Computed values

amorphous oxide of Ga and Zn in the atomic ratio 5:1, O atom (bonded to 2 Ga and 1 Zn at 1.84 to 1.99 Å), defect-free, quenched sample 4 by r²SCAN with semicore states (remark: such values missed their lab check; a learned potential made the glass) => NQCC C_Q for ¹⁷O 6.15 MHz
bare Si0.5Ge0.5(100) slab with surface dimers buckled in a p(2 × 2) pattern, N atom (bonded to 3 H, and to Si of the surface) of intact adsorbed NH3, coverage 0.82 per nm² by r²SCAN+rVV10 (remark: one random arrangement of the alloy) => length of the N–H bond 1.02 Å, N(adsorbate)-Si(surface) bond distance 1.96 Å, height h above the top non-H atom of the adsorbate-free slab 1.0 Å